{"formula": "decomposition of surface-bound SiO to O* and Si* on Si-terminated NbSi2 (10-12)", "xc": "rev-vdW-DF2", "remark": "this method missed its lab check; the surface itself rearranges", "activation barrier from the adsorbed reactant [eV]": 0.35, "energy of the transition state relative to the gas-phase reactant [eV]": -2.40}
{"formula": "β-Ga2O3 (C2/m) with Ti on 4.17% of the Ga sites (1.6×10²¹ cm⁻³)", "case": "periodic array of neutral dopants, site beside 6 O, at the undoped r2SCAN lattice, site symmetry m, no spin-orbit coupling", "xc": "TASK on r2SCAN geometries", "remark": "not checked against measurements", "mean energy of the second-lowest minority-spin Ti d level in the conduction band (above the valence band edge) [eV]": 7.41, "bottom of the second-lowest minority-spin Ti d level in the conduction band (above the valence band edge) [eV]": 6.70, "top of the second-lowest minority-spin Ti d level in the conduction band (above the valence band edge) [eV]": 8.86, "filling of the second-lowest minority-spin Ti d level in the conduction band [%]": 0.0, "share on Ti of the second-lowest minority-spin Ti d level in the conduction band [%]": 55}
{"formula": "a-InZnO (In:Zn = 5:1)", "case": "O atom (neighbours Zn at 2.08 Å (which has 4 O), In at 2.09 Å (5 O), In at 2.17 Å (5 O), In at 2.37 Å (6 O)), quenched, defect-free, sample ID 1", "xc": "LAK ΔSCF on r2SCAN geometries", "remark": "not checked against measurements; a learned potential made the glass", "core-level O 1s binding-energy shift (relative to its element's mean in the defect-free film) [eV]": 0.50}
{"formula": "a-InZnO (In:Zn = 1:3)", "case": "O atom (bonded to 2 In and 1 Zn; 2.87 Å from the defect) at interstitial H (charge -1; as H on metal; nearest metals Zn at 1.6 Å, Zn at 1.7 Å, Zn at 2.6 Å, Zn at 2.6 Å and Zn at 2.8 Å)", "xc": "r2SCAN", "remark": "not checked against measurements; a learned potential made the glass; usually not the lowest form at this charge; includes a lasting rearrangement of the glass; without the cell's charged background, about 0.2 eV higher per unit of positive charge; with the core hole its sign may differ", "initial-state O 1s binding-energy shift (relative to its element's mean in the defect-free film) [eV]": -0.20, "initial-state O 1s binding-energy shift (relative to the same atom without the defect) [eV]": 0.29}
{"formula": "gaseous InF3(py)", "case": "py: pyridine", "xc": "PBE0-D3(BJ)", "dipole moment [D]": 8.81, "HOMO energy [eV]": -9.11, "theoretical HOMO-LUMO gap [eV]": 6.58, "zero-point energy [kJ/mol]": 253.4, "standard entropy at 298 K [J/(mol K)]": 455, "harmonic wavenumber of the strongest infrared band [cm-1]": 591}
{"formula": "amorphous Ga2O3 containing an H_i defect", "xc": "HSE06 (relaxed in HSE06)", "remark": "a learned potential made the glass; not checked against measurements; the RPA puts such levels lower in energy", "standard deviation over sites of the transition level (+1/-1) [eV]": 0.18, "standard deviation over sites of the transition level (+1/-1, after any downhill hop at each charge) [eV]": 0.17, "standard deviation over sites of the transition level (+1/-1, counting only the hydride at -1) [eV]": 0.21}
{"formula": "reaction Al(MeCp)(CH3)* → Al(MeCp)* + CH3* on Al/Sc-terminated Al3Sc(111)", "xc": "RPBE//rev-vdW-DF2", "activation barrier from the adsorbed reactant [eV]": 0.55}
{"formula": "pristine Ru(0001)", "case": "(benzene)(1,3-cyclohexadiene)ruthenium adsorbed, 1.01 nm² supercell", "xc": "RPBE//r2SCAN+rVV10", "remark": "not checked against measurements; crowded by its periodic images; the adsorbed molecule has a nearly broken bond", "molecular adsorption energy (negative if bound) [eV]": -0.20}
{"formula": "first transition state in the aqueous cleavage of the Si-O bond of Si(OSiH3)2(SiH3)-OSiH3 (a cluster model of silicon's native oxide) by HF with H3O⁺", "case": "3 further explicit waters, etchant at 1 mol/L, its parts already together, associative path; at this point: Si-F forms and 3 H transfers", "xc": "ωB97M-V/SMD//B3LYP-D4", "Si-O Wiberg bond order (bond to the leaving group)": 0.71, "intrinsic atomic orbital charge on the central Si [e]": 1.50, "intrinsic atomic orbital charge on the leaving O [e]": -1.00, "Si-F Wiberg bond order (forming bond)": 0.38}
{"formula": "amorphous Si3N4 with 4.3×10¹⁴ cm⁻² NH2 and 4.3×10¹⁴ cm⁻² NH", "case": "inhibitor layer of HCOOH (bound by HCOOH + NH2* → CHO2* + NH3), 1.16 nm² supercell", "xc": "optB88-vdW//r2SCAN+rVV10", "remark": "r2SCAN+rVV10 missed its lab check on layers' densities and losses; one patch of a glass that a learned potential made; the slab has a lower form", "saturation coverage (until sites run out or further molecules gain over 0.6 eV less than the first) [molecules per nm²]": 4.3}
{"formula": "a free-standing (111) film of 3 cation layers cut from polar orthorhombic (Pca21) Hf0.5Zr0.5O2", "case": "polar axis c, Hf and Zr in alternate planes, with 4 H2O taken up on each face per 45 Å² cell", "xc": "PBEsol on r2SCAN+rVV10 geometries", "remark": "not checked against measurements; includes the effect of the field from its faces' net charge", "excess energy per surface area (mean of both faces, relative to the crystal and free H2O at 0 K) [J/m²]": -0.342, "energy relative to the bulk monoclinic (P21/c) phase and free H2O at 0 K [meV per cation]": -106.1}
{"formula": "4H-SiC", "sg": "P63mc", "case": "interstitial Ta, net spin 0 μB at charge +3 and 1 μB at charge +2", "xc": "HSE06", "remark": "such values missed their lab check", "relaxation energy (charge +3, from the geometry of charge +2) [eV]": 0.42, "Huang Rhys factor (charge +3, from the geometry of charge +2)": 12, "effective phonon energy (charge +3, along the +3/+2 configuration coordinate) [meV]": 29, "relaxation energy (charge +2, from the geometry of charge +3) [eV]": 0.45, "Huang Rhys factor (charge +2, from the geometry of charge +3)": 13, "effective phonon energy (charge +2, along the +3/+2 configuration coordinate) [meV]": 29}